Relaxed structures from a DFT study of W on Te's site in free-standing monolayer 2H-MoTe2

They can include metastable forms and reference structures, such as a clean host or a free molecule. Learned potentials proposed many of the starting structures, and made any amorphous part.

A slab (Mo36Te71W, charge +2), relaxed in r2SCAN+rVV10:
108
Lattice="21.2375 0 0 -10.6187 18.3922 0 0 0 20" pbc="T T F"
Te 3.604 2.018 8.122
Te 17.637 2.022 8.141
Te -1.788 5.166 8.136
Te 1.779 5.176 8.122
Te -8.81 17.328 8.138
Te 8.799 17.328 8.14
Te 7.102 2.044 8.249
Te 3.552 8.194 8.248
Te 0.001 2.045 8.301
Te 10.617 2.043 8.288
Te 14.132 2.045 8.254
Te 5.312 5.11 8.275
Te 8.854 5.111 8.261
Te 12.379 5.111 8.265
Te 15.919 5.11 8.282
Te -3.56 8.189 8.254
Te -0.006 8.183 8.29
Te 7.083 8.178 8.261
Te 10.616 8.173 8.285
Te 14.148 8.176 8.265
Te -5.316 11.237 8.29
Te -1.777 11.243 8.269
Te 1.767 11.244 8.267
Te 5.308 11.239 8.288
Te 8.845 11.231 8.265
Te 12.384 11.231 8.266
Te -7.077 14.281 8.255
Te -3.541 14.298 8.269
Te -0.004 14.303 8.295
Te 3.533 14.3 8.269
Te 7.068 14.282 8.255
Te 10.614 14.298 8.283
Te -5.305 17.362 8.292
Te -1.767 17.367 8.267
Te 1.761 17.368 8.269
Te 5.297 17.363 8.295
Mo 19.325 3.148 9.943
Mo 1.927 3.155 9.92
Mo 10.616 18.229 9.944
Mo 3.457 0.046 10.01
Mo 17.77 0.042 10.016
Mo 5.287 3.019 10.029
Mo 15.942 3.022 10.038
Mo -0.003 6.036 10.009
Mo -3.497 6.133 10.037
Mo 3.488 6.135 10.029
Mo -8.826 15.364 10.039
Mo 8.817 15.362 10.039
Mo 7.092 0.022 10.061
Mo 14.139 0.022 10.066
Mo 8.833 3.077 10.068
Mo 12.399 3.077 10.072
Mo 7.092 6.139 10.058
Mo 10.615 6.118 10.071
Mo 14.139 6.138 10.065
Mo -1.803 9.195 10.063
Mo 1.795 9.196 10.06
Mo 5.311 9.176 10.068
Mo 8.836 9.2 10.071
Mo 12.393 9.199 10.073
Mo 15.918 9.176 10.073
Mo -0.004 12.239 10.075
Mo 10.615 12.241 10.065
Mo -3.536 12.264 10.076
Mo 3.527 12.265 10.074
Mo 7.094 12.265 10.072
Mo 14.135 12.264 10.073
Mo -5.327 15.299 10.065
Mo -1.791 15.335 10.076
Mo 1.783 15.335 10.076
Mo 5.318 15.299 10.066
Mo -0.004 18.38 10.075
W 0.019 2.056 11.09
Te 3.486 2.041 11.841
Te 17.745 2.038 11.848
Te -1.742 5.067 11.849
Te 1.74 5.064 11.84
Te 5.291 5.099 11.805
Te 15.938 5.099 11.816
Te -0.003 8.131 11.804
Te 10.614 14.32 11.816
Te -8.872 17.416 11.849
Te -5.348 17.39 11.806
Te 5.339 17.388 11.811
Te 8.866 17.413 11.849
Te 10.614 2.048 11.857
Te 7.06 2.052 11.862
Te 14.169 2.051 11.868
Te 8.842 5.112 11.873
Te 12.386 5.111 11.876
Te -3.544 8.155 11.867
Te 3.537 8.154 11.862
Te 7.077 8.167 11.873
Te 10.614 8.172 11.861
Te 14.151 8.168 11.877
Te -5.319 11.235 11.86
Te -1.776 11.228 11.876
Te 1.768 11.227 11.874
Te 5.31 11.234 11.857
Te 8.849 11.236 11.876
Te 12.379 11.237 11.878
Te -7.099 14.311 11.868
Te -3.553 14.306 11.876
Te -0.004 14.303 11.857
Te 3.544 14.305 11.876
Te 7.09 14.31 11.868
Te -1.781 17.375 11.875
Te 1.772 17.375 11.876

A slab (Mo36Te71W, charge +2), relaxed in r2SCAN+rVV10:
108
Lattice="21.2375 0 0 -10.6187 18.3922 0 0 0 20" pbc="T T F"
Te 0 2.044 8.033
Te 3.571 2.017 8.275
Te 17.669 2.017 8.279
Te -1.762 5.148 8.278
Te 5.313 5.111 8.337
Te 15.924 5.111 8.338
Te 1.762 5.151 8.276
Te 0 8.219 8.322
Te 10.619 14.3 8.338
Te -5.271 17.348 8.322
Te 5.272 17.348 8.322
Te -8.812 17.356 8.279
Te 8.812 17.357 8.279
Te 7.086 2.047 8.358
Te 14.152 2.047 8.358
Te 10.619 2.05 8.365
Te 8.852 5.113 8.365
Te 12.386 5.113 8.365
Te -3.546 8.178 8.358
Te 3.547 8.179 8.357
Te 7.084 8.175 8.365
Te 10.619 8.174 8.365
Te 14.154 8.174 8.365
Te -5.315 11.236 8.365
Te -1.775 11.247 8.363
Te 1.775 11.247 8.363
Te 5.316 11.236 8.365
Te 8.851 11.235 8.365
Te 12.386 11.235 8.366
Te -7.079 14.297 8.357
Te -3.536 14.297 8.363
Te 0 14.305 8.364
Te 3.536 14.298 8.363
Te 7.079 14.297 8.358
Te -1.761 17.371 8.363
Te 1.762 17.371 8.363
Mo 0.001 0.146 10.026
Mo -1.643 2.994 10.025
Mo 1.647 2.995 10.02
Mo 7.069 -0.001 10.147
Mo 14.17 -0.001 10.148
Mo 5.271 3.068 10.123
Mo 15.965 3.069 10.124
Mo -0.001 6.144 10.085
Mo 3.524 6.098 10.123
Mo 17.714 6.097 10.124
Mo -1.764 9.187 10.148
Mo 1.765 9.187 10.148
Mo -5.315 15.336 10.148
Mo 5.314 15.337 10.148
Mo 8.87 15.357 10.124
Mo 12.368 15.356 10.124
Mo -7.069 18.386 10.085
Mo 7.069 18.385 10.086
Mo 10.618 0.009 10.162
Mo 8.845 3.071 10.161
Mo 12.393 3.07 10.161
Mo 7.069 6.124 10.156
Mo 10.619 6.136 10.165
Mo 14.17 6.125 10.156
Mo 5.312 9.19 10.161
Mo 8.854 9.194 10.165
Mo 12.385 9.193 10.165
Mo 15.925 9.19 10.161
Mo -3.548 12.257 10.163
Mo 0 12.261 10.161
Mo 3.548 12.257 10.163
Mo 7.086 12.262 10.161
Mo 10.619 12.274 10.156
Mo 14.152 12.262 10.161
Mo -1.771 15.328 10.161
Mo 1.771 15.327 10.161
W 0.006 2.048 11.588
Te 3.443 2.028 11.872
Te 17.794 2.028 11.872
Te 7.046 2.05 11.935
Te 14.191 2.05 11.936
Te -1.708 5.036 11.873
Te 1.709 5.036 11.871
Te 5.289 5.097 11.939
Te 15.949 5.097 11.94
Te -3.529 8.143 11.936
Te 3.529 8.143 11.936
Te 0 8.158 11.934
Te -7.101 14.33 11.937
Te 7.101 14.33 11.936
Te 10.619 14.329 11.941
Te -5.324 17.379 11.934
Te 5.324 17.379 11.935
Te -8.882 17.459 11.872
Te 8.883 17.46 11.872
Te 10.619 2.051 11.96
Te 8.843 5.111 11.959
Te 12.395 5.111 11.958
Te 7.078 8.168 11.958
Te 10.619 8.174 11.967
Te 14.16 8.168 11.959
Te -5.316 11.236 11.96
Te -1.772 11.231 11.953
Te 1.772 11.231 11.952
Te 5.316 11.236 11.96
Te 8.854 11.244 11.959
Te 12.384 11.244 11.959
Te -3.549 14.308 11.953
Te 0 14.305 11.959
Te 3.549 14.308 11.953
Te -1.776 17.377 11.953
Te 1.776 17.377 11.952

A slab (Mo36Te71W), relaxed in r2SCAN+rVV10:
108
Lattice="21.2375 0 0 -10.6187 18.3922 0 0 0 20" pbc="T T F"
Te 1.816 5.317 8.075
Te 8.673 17.219 8.057
Te 3.621 2.038 8.202
Te -8.815 17.334 8.228
Te 0.121 1.977 8.34
Te 14.191 2.041 8.337
Te 17.78 2.015 8.325
Te 7.089 2.071 8.347
Te -1.709 5.051 8.319
Te 5.343 5.139 8.282
Te 8.894 5.105 8.325
Te -3.522 8.148 8.34
Te -0.013 8.223 8.299
Te 7.11 8.181 8.299
Te 10.663 8.153 8.333
Te 3.564 8.265 8.251
Te 5.291 11.249 8.283
Te 8.861 11.215 8.298
Te 12.415 11.212 8.329
Te -1.798 11.259 8.332
Te 1.739 11.279 8.293
Te 7.01 14.238 8.255
Te -7.106 14.297 8.347
Te -0.043 14.327 8.333
Te 3.486 14.307 8.291
Te 10.608 14.271 8.281
Te -5.313 17.377 8.32
Te -1.794 17.392 8.348
Te 1.737 17.381 8.331
Te 5.25 17.352 8.295
Te 10.64 2.052 8.355
Te 12.44 5.094 8.355
Te 15.996 5.07 8.368
Te 14.198 8.142 8.354
Te -5.309 11.223 8.356
Te -3.575 14.318 8.354
Mo 1.948 3.352 9.882
Mo 10.402 18.106 9.884
Mo 0.086 6.139 10.044
Mo 3.556 6.217 10.022
Mo 8.782 15.277 10.023
Mo 7.107 18.295 10.04
Mo 3.54 0.031 10.09
Mo 7.041 0.018 10.136
Mo 10.602 0.007 10.143
Mo -1.621 2.986 10.123
Mo 15.997 3 10.129
Mo 5.264 3.107 10.086
Mo 8.864 3.082 10.139
Mo 12.429 3.054 10.148
Mo -3.447 6.101 10.131
Mo 7.109 6.141 10.094
Mo 10.652 6.118 10.136
Mo -1.774 9.211 10.121
Mo 1.786 9.234 10.074
Mo 5.322 9.219 10.079
Mo 8.873 9.187 10.103
Mo 12.42 9.178 10.137
Mo 7.066 12.236 10.08
Mo 10.622 12.24 10.096
Mo -3.555 12.271 10.144
Mo -0.021 12.277 10.118
Mo 3.52 12.271 10.089
Mo 14.152 12.253 10.14
Mo -1.804 15.349 10.141
Mo 1.745 15.332 10.117
Mo 5.275 15.292 10.073
Mo -5.353 15.361 10.138
Mo 12.322 15.353 10.089
Mo 3.521 18.389 10.119
Mo 14.21 6.105 10.153
Mo -5.282 9.171 10.15
W 0.592 1.69 11.068
Te 17.85 1.943 11.883
Te 14.213 2.019 11.935
Te 3.417 2.097 11.881
Te 7.035 2.089 11.902
Te 10.631 2.051 11.935
Te -1.611 5.024 11.893
Te 8.857 5.125 11.923
Te 12.427 5.096 11.94
Te 16.019 5.056 11.918
Te 1.822 5.17 11.85
Te 5.292 5.167 11.852
Te -3.492 8.139 11.934
Te 0.031 8.173 11.86
Te 3.552 8.209 11.867
Te 7.086 8.187 11.884
Te 10.634 8.169 11.918
Te 14.189 8.151 11.943
Te -5.312 11.231 11.937
Te -1.772 11.246 11.926
Te 5.298 11.245 11.882
Te 8.843 11.232 11.887
Te 12.379 11.232 11.922
Te 1.764 11.25 11.893
Te -7.147 14.334 11.905
Te -3.58 14.325 11.931
Te -0.021 14.315 11.918
Te 3.524 14.3 11.894
Te 7.051 14.276 11.863
Te 10.555 14.3 11.856
Te 5.317 17.341 11.86
Te 8.803 17.292 11.866
Te -5.357 17.405 11.93
Te -1.802 17.395 11.935
Te 1.762 17.367 11.923
Te -8.958 17.483 11.857

A slab (Mo36Te71W, net moment 2 μB), relaxed in r2SCAN+rVV10:
108
Lattice="21.2375 0 0 -10.6187 18.3922 0 0 0 20" pbc="T T F"
Te 1.793 5.28 8.083
Te 8.71 17.264 8.082
Te 3.61 2.021 8.154
Te 3.555 8.245 8.245
Te 7.025 14.255 8.245
Te -8.797 17.324 8.158
Te 0.103 1.985 8.267
Te 10.633 2.048 8.335
Te 14.183 2.047 8.318
Te 17.757 2.036 8.273
Te 7.089 2.058 8.314
Te -1.735 5.06 8.273
Te 5.322 5.122 8.277
Te 8.877 5.103 8.304
Te 12.42 5.098 8.328
Te 15.969 5.085 8.334
Te -3.531 8.15 8.319
Te -0.015 8.21 8.29
Te 7.097 8.177 8.285
Te 10.645 8.159 8.316
Te 14.182 8.152 8.327
Te -5.307 11.224 8.335
Te 5.294 11.247 8.279
Te 8.855 11.223 8.284
Te 12.406 11.218 8.304
Te -1.791 11.252 8.313
Te 1.746 11.27 8.283
Te -7.089 14.291 8.314
Te -3.559 14.311 8.325
Te -0.03 14.321 8.32
Te 3.5 14.309 8.283
Te 10.614 14.287 8.277
Te -5.312 17.372 8.314
Te -1.785 17.383 8.324
Te 1.747 17.38 8.313
Te 5.269 17.363 8.289
Mo 1.953 3.274 9.87
Mo 10.523 18.133 9.872
Mo 0.04 6.113 10.029
Mo 3.529 6.195 10.014
Mo 8.788 15.304 10.014
Mo 7.111 18.363 10.029
Mo 3.488 0.033 10.056
Mo 7.057 0.019 10.111
Mo 10.606 0.001 10.122
Mo 14.145 0.003 10.102
Mo -1.652 2.997 10.084
Mo 15.992 3.025 10.103
Mo 5.258 3.063 10.06
Mo 8.85 3.078 10.114
Mo 12.418 3.062 10.124
Mo -3.473 6.094 10.103
Mo 7.097 6.135 10.078
Mo 10.637 6.117 10.113
Mo 14.188 6.113 10.126
Mo -5.293 9.171 10.124
Mo -1.779 9.205 10.102
Mo 1.785 9.223 10.066
Mo 5.315 9.207 10.07
Mo 8.859 9.191 10.088
Mo 12.409 9.186 10.113
Mo 7.072 12.249 10.07
Mo 10.623 12.244 10.078
Mo -3.547 12.27 10.122
Mo -0.015 12.267 10.103
Mo 3.522 12.271 10.081
Mo 14.147 12.255 10.114
Mo -5.339 15.337 10.111
Mo -1.798 15.342 10.12
Mo 1.757 15.335 10.103
Mo 5.291 15.299 10.065
Mo -8.874 15.373 10.06
W 0.47 1.774 11.171
Te 1.791 5.13 11.825
Te 5.277 5.135 11.829
Te 0.02 8.158 11.843
Te 10.579 14.32 11.829
Te 8.838 17.34 11.826
Te 5.332 17.359 11.843
Te 14.207 2.033 11.908
Te 17.832 1.982 11.875
Te 3.417 2.07 11.873
Te 7.031 2.076 11.886
Te 10.623 2.05 11.909
Te -1.65 5.022 11.877
Te 8.845 5.119 11.903
Te 12.411 5.101 11.918
Te 15.99 5.072 11.897
Te -3.507 8.136 11.908
Te 3.544 8.189 11.858
Te 7.078 8.177 11.873
Te 10.624 8.171 11.896
Te 14.175 8.158 11.918
Te -5.314 11.232 11.909
Te -1.773 11.239 11.907
Te 1.766 11.243 11.883
Te 5.303 11.243 11.868
Te 8.845 11.239 11.873
Te 12.377 11.238 11.902
Te -7.133 14.331 11.886
Te -3.569 14.319 11.914
Te -0.014 14.312 11.898
Te 3.534 14.304 11.883
Te 7.068 14.293 11.857
Te -5.369 17.405 11.878
Te -1.797 17.388 11.914
Te 1.768 17.371 11.907
Te -8.936 17.468 11.871

A slab (Mo36Te71W, net moment 2 μB), relaxed in r2SCAN+rVV10:
108
Lattice="21.2375 0 0 -10.6187 18.3922 0 0 0 20" pbc="T T F"
Te 17.631 2.025 8.147
Te -1.787 5.284 8.079
Te -8.703 17.267 8.078
Te -3.55 8.249 8.245
Te -7.02 14.259 8.246
Te 8.8 17.325 8.151
Te -0.097 1.988 8.261
Te 3.488 2.039 8.27
Te 7.06 2.051 8.32
Te 10.608 2.052 8.337
Te 14.151 2.062 8.312
Te 1.741 5.066 8.27
Te 5.275 5.089 8.336
Te 8.823 5.103 8.331
Te 12.365 5.108 8.306
Te 15.918 5.126 8.275
Te 0.02 8.215 8.29
Te 3.537 8.154 8.32
Te 7.06 8.156 8.331
Te 10.597 8.163 8.32
Te 14.145 8.181 8.287
Te 5.311 11.228 8.337
Te 8.836 11.221 8.306
Te 12.387 11.226 8.287
Te -5.29 11.251 8.283
Te -1.742 11.274 8.286
Te 1.794 11.256 8.315
Te -3.496 14.312 8.286
Te 0.033 14.324 8.324
Te 3.562 14.314 8.325
Te 7.092 14.292 8.312
Te 10.629 14.29 8.276
Te -5.263 17.367 8.291
Te -1.743 17.383 8.316
Te 1.787 17.386 8.325
Te 5.314 17.374 8.311
Mo 19.289 3.275 9.863
Mo 10.717 18.135 9.864
Mo 17.754 0.037 10.048
Mo -0.035 6.117 10.026
Mo -3.523 6.196 10.012
Mo -8.784 15.309 10.012
Mo -7.108 18.367 10.027
Mo 7.097 0.007 10.105
Mo 10.635 0.004 10.124
Mo 14.184 0.022 10.109
Mo 1.658 3.001 10.078
Mo 5.25 3.028 10.104
Mo 8.824 3.066 10.128
Mo 12.392 3.081 10.116
Mo 15.984 3.066 10.056
Mo 3.478 6.098 10.103
Mo 7.055 6.117 10.129
Mo 10.606 6.121 10.117
Mo 14.145 6.139 10.079
Mo -5.31 9.21 10.072
Mo -1.78 9.226 10.067
Mo 1.784 9.208 10.104
Mo 5.297 9.175 10.127
Mo 8.833 9.191 10.117
Mo 12.385 9.195 10.092
Mo 10.619 12.248 10.079
Mo -7.068 12.254 10.073
Mo -3.517 12.274 10.084
Mo 0.019 12.27 10.106
Mo 3.551 12.274 10.124
Mo 7.095 12.259 10.116
Mo -5.287 15.303 10.067
Mo -1.753 15.339 10.107
Mo 1.802 15.346 10.122
Mo 5.342 15.34 10.109
Mo 8.877 15.377 10.057
W -0.458 1.78 11.163
Te -1.786 5.129 11.821
Te 15.966 5.136 11.826
Te -0.016 8.159 11.843
Te 10.661 14.326 11.827
Te -8.837 17.347 11.823
Te -5.33 17.364 11.844
Te 3.408 1.986 11.873
Te 7.034 2.037 11.91
Te 10.62 2.054 11.911
Te 14.213 2.079 11.884
Te 17.826 2.073 11.866
Te 1.654 5.024 11.873
Te 5.251 5.076 11.898
Te 8.832 5.105 11.922
Te 12.399 5.122 11.905
Te 3.511 8.139 11.909
Te -3.539 8.189 11.857
Te 7.067 8.162 11.922
Te 10.619 8.175 11.899
Te 14.165 8.18 11.876
Te -5.299 11.246 11.87
Te -1.762 11.245 11.886
Te 1.777 11.242 11.91
Te 5.319 11.236 11.911
Te 8.865 11.244 11.905
Te 12.396 11.244 11.876
Te -7.066 14.299 11.858
Te -3.53 14.308 11.887
Te 0.018 14.315 11.901
Te 3.575 14.324 11.915
Te 7.138 14.337 11.885
Te -1.764 17.375 11.91
Te 1.803 17.392 11.915
Te 5.375 17.409 11.873
Te 8.939 17.471 11.864

A slab (Mo36Te71W, charge +1, net moment 1 μB), relaxed in r2SCAN+rVV10:
108
Lattice="21.2375 0 0 -10.6187 18.3922 0 0 0 20" pbc="T T F"
Te 3.581 2.026 8.141
Te 17.646 2.027 8.134
Te -1.781 5.166 8.136
Te 1.774 5.155 8.143
Te -8.802 17.332 8.129
Te 8.805 17.334 8.13
Te -0.01 2.038 8.222
Te -7.071 14.285 8.248
Te 7.092 2.046 8.253
Te 10.616 2.044 8.287
Te 14.139 2.047 8.254
Te 5.305 5.108 8.272
Te 8.849 5.11 8.265
Te 12.38 5.11 8.265
Te 15.924 5.108 8.274
Te -3.553 8.19 8.251
Te -0.003 8.186 8.279
Te 3.547 8.185 8.255
Te 7.079 8.175 8.266
Te 10.615 8.173 8.284
Te 14.151 8.176 8.265
Te -5.311 11.238 8.284
Te -1.771 11.245 8.267
Te 1.77 11.244 8.268
Te 5.308 11.238 8.287
Te 8.845 11.233 8.264
Te 12.386 11.233 8.264
Te -3.535 14.3 8.265
Te 0 14.305 8.291
Te 3.535 14.301 8.267
Te 7.071 14.287 8.253
Te 10.615 14.303 8.272
Te -5.299 17.363 8.276
Te -1.765 17.368 8.267
Te 1.764 17.369 8.267
Te 5.301 17.367 8.284
Mo 1.856 3.115 9.94
Mo 19.354 3.13 9.93
Mo 10.619 18.257 9.923
Mo 3.476 0.035 10
Mo 17.77 0.042 10.004
Mo 5.283 3.028 10.03
Mo 15.951 3.024 10.032
Mo -3.499 6.134 10.029
Mo -0.002 6.058 10.004
Mo 3.493 6.127 10.032
Mo -8.825 15.361 10.025
Mo 8.824 15.369 10.03
Mo 7.09 0.017 10.057
Mo 14.144 0.02 10.06
Mo 8.832 3.075 10.068
Mo 12.399 3.076 10.069
Mo 7.085 6.135 10.061
Mo 10.615 6.119 10.07
Mo 14.143 6.136 10.06
Mo -1.795 9.198 10.058
Mo 1.788 9.197 10.059
Mo 5.308 9.178 10.069
Mo 8.837 9.2 10.07
Mo 12.394 9.2 10.069
Mo 15.924 9.18 10.067
Mo -0.001 12.244 10.073
Mo 10.615 12.248 10.059
Mo -3.532 12.266 10.071
Mo 3.529 12.267 10.073
Mo 7.093 12.267 10.068
Mo 14.142 12.266 10.065
Mo -5.319 15.304 10.055
Mo -1.785 15.334 10.072
Mo 1.784 15.335 10.073
Mo 5.319 15.305 10.059
Mo -0.001 18.381 10.072
W -0.022 2.023 11.207
Te 3.471 2.036 11.832
Te 17.761 2.041 11.84
Te -1.741 5.063 11.831
Te 1.729 5.053 11.834
Te 5.284 5.095 11.816
Te 15.947 5.097 11.812
Te -0.003 8.132 11.807
Te 10.618 14.33 11.809
Te -8.874 17.419 11.827
Te -5.348 17.389 11.804
Te 5.349 17.394 11.803
Te 8.88 17.429 11.837
Te 7.052 2.05 11.856
Te 10.615 2.047 11.854
Te 14.178 2.052 11.859
Te 8.84 5.11 11.869
Te 12.39 5.111 11.87
Te 3.531 8.149 11.858
Te -3.539 8.153 11.858
Te 7.075 8.167 11.87
Te 10.616 8.173 11.858
Te 14.156 8.169 11.868
Te -5.315 11.238 11.853
Te -1.772 11.23 11.87
Te 1.769 11.229 11.87
Te 5.311 11.236 11.855
Te 8.851 11.242 11.869
Te 12.382 11.243 11.867
Te -7.097 14.318 11.855
Te -3.55 14.309 11.868
Te -0.001 14.305 11.855
Te 3.549 14.31 11.871
Te 7.097 14.32 11.858
Te -1.78 17.376 11.869
Te 1.777 17.376 11.871

A slab (Mo36Te71W, charge +1, net moment 1 μB), relaxed in r2SCAN+rVV10:
108
Lattice="21.2375 0 0 -10.6187 18.3922 0 0 0 20" pbc="T T F"
Te 17.612 2.018 8.145
Te -1.797 5.301 8.069
Te -8.698 17.251 8.071
Te 8.784 17.308 8.145
Te -3.56 8.256 8.237
Te -7.019 14.247 8.237
Te -0.105 1.983 8.324
Te 3.482 2.04 8.288
Te 7.056 2.052 8.328
Te 10.602 2.052 8.34
Te 14.146 2.066 8.319
Te 1.738 5.061 8.288
Te 5.272 5.088 8.344
Te 8.815 5.1 8.335
Te 12.353 5.104 8.306
Te 15.906 5.13 8.272
Te 7.054 8.15 8.336
Te 0.018 8.214 8.296
Te 3.535 8.15 8.328
Te 10.587 8.156 8.318
Te 14.134 8.178 8.28
Te -5.295 11.248 8.274
Te 5.308 11.221 8.341
Te 8.827 11.211 8.306
Te 12.379 11.217 8.281
Te -1.744 11.273 8.283
Te 1.793 11.252 8.319
Te -3.498 14.311 8.283
Te 0.031 14.323 8.324
Te 3.561 14.308 8.331
Te 7.092 14.282 8.32
Te 10.626 14.275 8.272
Te -5.267 17.366 8.296
Te -1.747 17.384 8.318
Te 1.783 17.387 8.33
Te 5.3 17.365 8.307
Mo 19.257 3.309 9.852
Mo 10.722 18.089 9.854
Mo 17.737 0.021 10.046
Mo -0.046 6.11 10.034
Mo -3.536 6.205 10.008
Mo -8.784 15.292 10.009
Mo -7.12 18.363 10.035
Mo 7.092 0.006 10.11
Mo 10.63 0.006 10.129
Mo 14.188 0.022 10.114
Mo 1.661 3.003 10.113
Mo 5.247 3.029 10.116
Mo 8.82 3.065 10.135
Mo 12.385 3.081 10.121
Mo 15.984 3.075 10.062
Mo 3.477 6.095 10.116
Mo 7.049 6.113 10.138
Mo 10.598 6.119 10.12
Mo 14.136 6.138 10.077
Mo -1.79 9.223 10.065
Mo 1.781 9.204 10.111
Mo 5.294 9.171 10.135
Mo 8.828 9.184 10.121
Mo 12.375 9.188 10.088
Mo 15.918 9.209 10.066
Mo 10.613 12.238 10.078
Mo 14.164 12.246 10.066
Mo -3.524 12.271 10.079
Mo 0.015 12.268 10.107
Mo 3.55 12.269 10.13
Mo 7.091 12.25 10.122
Mo -5.296 15.297 10.065
Mo -1.757 15.337 10.107
Mo 1.8 15.345 10.125
Mo 5.343 15.341 10.115
Mo 8.884 15.37 10.062
W -0.482 1.767 11.068
Te -1.807 5.145 11.825
Te 15.955 5.147 11.826
Te -0.026 8.162 11.847
Te 10.664 14.309 11.827
Te -8.837 17.321 11.825
Te -5.333 17.355 11.847
Te 3.415 1.976 11.892
Te 7.034 2.033 11.92
Te 10.615 2.053 11.92
Te 14.208 2.082 11.888
Te 17.831 2.065 11.855
Te 1.649 5.036 11.892
Te 5.251 5.075 11.914
Te 8.829 5.104 11.93
Te 12.391 5.123 11.91
Te 3.508 8.14 11.921
Te -3.552 8.197 11.858
Te 7.065 8.159 11.931
Te 10.614 8.172 11.903
Te 14.156 8.181 11.874
Te -5.305 11.243 11.867
Te -1.769 11.245 11.884
Te 1.772 11.242 11.916
Te 5.315 11.232 11.921
Te 8.862 11.235 11.91
Te 12.393 11.234 11.874
Te -7.066 14.284 11.858
Te -3.535 14.303 11.884
Te 0.014 14.314 11.903
Te 3.573 14.32 11.919
Te 7.137 14.329 11.889
Te -1.767 17.371 11.915
Te 1.8 17.392 11.919
Te 5.365 17.403 11.886
Te 8.934 17.474 11.857

A slab (Mo36Te71W, charge +2), relaxed in HSE06:
108
Lattice="21.0747 0 0 -10.5374 18.2512 0 0 0 20" pbc="T T F"
Te 0 2.028 8.04
Te 3.542 2 8.284
Te 17.533 2.001 8.285
Te -1.748 5.109 8.285
Te 1.747 5.109 8.284
Te 5.272 5.071 8.342
Te 15.803 5.071 8.343
Te 0 8.158 8.326
Te 10.537 14.192 8.342
Te -8.744 17.226 8.285
Te -5.229 17.214 8.326
Te 5.228 17.214 8.325
Te 8.743 17.226 8.285
Te 7.03 2.032 8.365
Te 10.537 2.035 8.371
Te 14.045 2.032 8.365
Te 8.783 5.074 8.372
Te 12.291 5.074 8.373
Te -3.518 8.114 8.366
Te 3.518 8.114 8.365
Te 7.029 8.112 8.373
Te 10.537 8.112 8.371
Te 14.045 8.111 8.373
Te -5.275 11.15 8.371
Te 8.783 11.15 8.373
Te 12.291 11.15 8.373
Te -1.761 11.161 8.37
Te 1.761 11.161 8.37
Te 5.275 11.15 8.371
Te -7.026 14.189 8.365
Te -3.508 14.187 8.37
Te 0 14.195 8.369
Te 3.508 14.187 8.369
Te 7.025 14.189 8.365
Te -1.747 17.237 8.369
Te 1.747 17.237 8.369
Mo 0 0.152 10.024
Mo -1.625 2.966 10.024
Mo 1.626 2.967 10.022
Mo 5.229 3.047 10.123
Mo 15.845 3.047 10.123
Mo 3.497 6.047 10.123
Mo 17.577 6.047 10.124
Mo 0 6.102 10.084
Mo -1.748 9.117 10.147
Mo 1.748 9.117 10.146
Mo -5.272 15.221 10.146
Mo 5.272 15.221 10.146
Mo 8.806 15.241 10.123
Mo 12.269 15.241 10.123
Mo -7.01 18.242 10.084
Mo -3.524 18.248 10.146
Mo 3.524 18.248 10.146
Mo 7.009 18.242 10.084
Mo 10.537 0.01 10.161
Mo 8.777 3.047 10.16
Mo 12.297 3.046 10.16
Mo 7.012 6.076 10.156
Mo 10.537 6.089 10.165
Mo 14.063 6.076 10.156
Mo 5.27 9.12 10.16
Mo 8.786 9.123 10.165
Mo 12.289 9.123 10.165
Mo 15.804 9.12 10.161
Mo -3.521 12.162 10.162
Mo 0 12.168 10.16
Mo 3.521 12.162 10.162
Mo 7.031 12.169 10.16
Mo 10.537 12.183 10.156
Mo 14.044 12.169 10.161
Mo -1.756 15.209 10.16
Mo 1.756 15.209 10.16
W 0.002 2.03 11.603
Te 3.418 2.009 11.864
Te 6.991 2.034 11.926
Te 14.083 2.034 11.926
Te 17.656 2.009 11.864
Te -1.693 4.998 11.865
Te 1.693 4.999 11.864
Te 5.247 5.057 11.934
Te 15.827 5.057 11.935
Te -3.501 8.079 11.927
Te 0 8.098 11.928
Te 3.501 8.079 11.927
Te -1.759 11.145 11.944
Te 1.758 11.145 11.944
Te -7.047 14.222 11.927
Te -3.521 14.198 11.944
Te 3.521 14.198 11.944
Te 7.047 14.222 11.926
Te 10.537 14.22 11.934
Te -5.281 17.244 11.928
Te -1.762 17.243 11.944
Te 1.762 17.243 11.944
Te 5.28 17.244 11.928
Te -8.812 17.328 11.865
Te 8.811 17.328 11.864
Te 10.537 2.035 11.952
Te 8.774 5.072 11.95
Te 12.3 5.072 11.95
Te 7.023 8.105 11.95
Te 10.537 8.112 11.96
Te 14.051 8.105 11.951
Te -5.275 11.15 11.953
Te 5.275 11.15 11.952
Te 8.786 11.159 11.95
Te 12.288 11.159 11.95
Te 0 14.195 11.951
